First-principles data

Compound, Case, Functional, Remark, Result
amorphous InGaZnO4 (cooled at 270 K/ps), "O atom (bonded to 2 In and 1 Ga at 1.83 to 2.23 Å), defect-free, quenched sample 7", LAK on r2SCAN geometries, such values missed their lab check; a learned potential made the glass, quadrupole coupling C_Q of ¹⁷O 4.52 MHz
α-cristobalite SiO₂(101) slab with single (Q3) silanols at a coverage of 4.9 nm⁻², "O atom (in C12H29HfO4; bonded to C and Hf; one of 3 alike) of reacted Hf(OiPr)4 (turned into C12H29HfO4 (with H from the slab, on O)), θ = 0.61 nm⁻²", HSE06 ΔSCF on r2SCAN+rVV10 geometries, "its lab check passed, but had no case like this; other products may be lower", "core-level O 1s binding energy (from the vacuum level of the adsorbate-free surface, calibrated to one measured line) 536.00 eV; core-level O 1s binding-energy shift (relative to the substrate's own line) -1.95 eV"